First-principles data

Compound & Space group & Method & Energy relative to the composition-weighted average of Ga4AlP5 and Ga4AlN5 in their Imm2 forms [meV atom⁻¹] \\
\hline
Ga4AlPN4 & Imm2 & DFT-PBE & 167.0 \\